Computed values

formula; space group; system; theory; remark; result
individual O atom on the (110) surface of Cu; -; -; transition-state theory on r2SCAN+rVV10; "this method missed its lab check on barriers; only a scale, as the barrier is under 3 kT"; single-path hopping rate in the most favorable direction at 400 °C 1.9e+11 s⁻¹
O-modified W(110) (1.2 O nm⁻² added to the bare surface); -; recoil ejection of W from the surface, surface-normal outward recoil, Er = 11.45 eV, W with 10 W-W / 1 W-O bonds to the surface, 1.16 Å below the topmost atom, lateral cell 0.85 nm², 0 K, one trajectory; r2SCAN molecular dynamics; -; "normal kinetic energy of the W atom at 15.86 fs 10.01 eV; normal kinetic energy of the W atom at 33.25 fs 8.18 eV; normal kinetic energy of the W atom at 51.25 fs 6.70 eV; normal kinetic energy of the W atom at 69.25 fs 5.14 eV; normal kinetic energy of the W atom at 93.25 fs 3.64 eV; normal kinetic energy of the W atom at 120.25 fs 2.40 eV"
Al(CH₃)₂ adsorbed on Al-terminated Al₃Ta(110) precovered with 17.2 F per nm²; -; cell cross-section 1.4 nm^2; RPBE//rev-vdW-DF2; "the same calculation in rev-vdW-DF2 missed its lab check on clean surfaces; the surface itself rearranges; the layer rearranges into a lower form than its reference; may include a further rebuilding of the surface; the layer is metastable"; ΔEf (vs. Al(s), CH₄(g), H₂(g)) 0.70 eV
unmodified AlN (101̄0) surface; -; ordered monolayer of the phosphonic acid C11H25O3P (R-PO(OH)2 → RPO3H* + H*, R = undecyl, H* on a surface anion), Γ = 2.59 molecules nm⁻², 2/cell; BEEF-vdW on rev-vdW-DF2 geometries; "this kind of calculation missed its lab check; such changes were mostly too negative; protons moved, so the layer isn't quite the equation's product"; work function change upon coating (vacuum level shift, no band bending) 1.80 eV
TS1 structure for attack of HF on SiH₂(GeH₃)-GeH₃ (a molecular model of SiGe) leading to Si–Ge cleavage in water; -; "2 further explicit waters, etchant at 1 mol/L, associative path; at this point: Si-F forms and 2 H transfers"; ωB97M-V/SMD//B3LYP-D4; -; "Wiberg bond index of the Si–Ge bond to the leaving group 0.69; IAO atomic charge at the Si centre 0.67 e; leaving Ge atom charge (IAO) -0.03 e; Wiberg index for the partially formed Si-F bond 0.37"
aqueous [As(H₂PO₄)₂(OH)] complex; -; "trigonal pyramidal, singlet, ligand bound by 2 phosphoryl O, protonated at phosphoryl O ×4; ligand, in any protonation state: phosphate"; B3LYP-D4/C-PCM with no outer waters; -; "d(As–O_phosphoryl) 1.872 Å; As–OH bond length 1.772 Å"
(101̄4) NiCl₂ with one additional NiCl₂ unit; -; reaction Ni(DME)* + 2 Cl* → NiCl2(DME)(g) (DME = 1,2-dimethoxyethane) at the added Ni atom (originally bonded to 4 Cl), 1.44 nm^2 surface supercell; r2SCAN+rVV10; not checked against measurements; desorption energy (E_des) of the etch product 1.74 eV
hydroxylated (0001) surface of α-Al₂O₃ at a bridging OH coverage of 15.3 nm⁻²; -; "band of the C-C stretch of CH3 bonded to C (mixed with the C-C stretch of C bonded to three C and Ru; skeletal bend at Ru bonded to six C and O; the lower in wavenumber of 2 such; one mode per cell) at the reacting site after the step Ru(dmbd)(CO)3 → Ru(dmbd)(CO)2* + CO (dmbd = 2,3-dimethylbutadiene), supercell cross-section 1.4 nm²"; rev-vdW-DF2; "not checked against measurements; the product may have lower forms"; per-cell infrared absorption intensity for light polarized normal to the surface 1.1 km/mol
zinc-blende GeSi; F-43m; Au on Ge's site, ordered model, charge +1, no free-carrier scattering, 1e20 defects/cm³; r2SCAN + T-matrix and Boltzmann transport; "this method missed its lab check on dopants that give free carriers; rough, as its electronic state depends on the k-points; the real, disordered material conducts heat much less well"; "lattice thermal conductivity at 300 K with defect scattering from the mass difference only 46.1 W m⁻¹ K⁻¹; κL (300 K, defect IFC perturbation only) 25.6 W m⁻¹ K⁻¹"
Si on Ga's site with added H near the interface of Al2O3 on cation-terminated In0.5Ga0.5As(001); -; 3.7 Å into the In₀.₅Ga₀.₅As from interface 1, its upper cation-terminated (001) face against Al₂O₃; HISS; "one site in one model; one charge is only metastable; the passivant doesn't stay bonded at the defect; includes a wider rearrangement of the stack; the same calculation in HSE06 missed its lab check"; E(+2/+1) − EV, with EV of In₀.₅Ga₀.₅As 1.06 eV
beta-Si₃N₄; P6₃/m; point defect Irᵢ, charge +1, spin 1, about S6 symmetry, nucleus: Ir with 6 N at 2.46 Å and 6 Si at 2.81 Å, part of the defect and with the most spin; HSE06; -; "integrated spin magnetization in the atom's Voronoi volume 1.568 electrons; s-projected spin magnetization within the atom's PAW sphere 0.009 electrons; p-orbital spin population in the atom's PAW sphere 0.007 electrons; d-orbital spin population in the atom's PAW sphere 1.557 electrons"
diffusion of magnesium in bulk ruthenium; -; -; PBEsol; the same calculation in r2SCAN missed its lab check; "excess energy of Mg on a substitutional site over the most favorable Mg configuration there 0.00 eV; relative energy of the substitutional Mg–vacancy pair on Ru sites, referenced to the most stable Mg state there 2.73 eV"